Compound	Case	Method	Remark	Result
fluorinated α-Al2O3(0001) with 10.2 F/nm²	reaction Al* + 3 F* + 3 CH4(g) → Al vacancy + Al(CH3)3(g) + 3 HF(g) at a top Al atom (originally bonded to 3 F and 3 O), for a reconstructed variant of the surface, lateral cell area 1.37 nm²	r²SCAN+rVV10	this method missed its lab check on which materials etch; the starting site has a lower form; the surface has many rebuilt forms, and lower ones may exist	overall reaction energy per atom removed 10.70 eV
Si(111):H (1 H per top Si)	etch step (*Si)GeH2F + H(g) → *Si• + GeH3F(g) (H• breaking the last Ge-Si back bond, from the Ge side), 1.15 nm² supercell	r²SCAN+rVV10	-	change in the cell's outward dipole (after the step, with any gaseous product gone, from the surface before the step) 0.12 e Å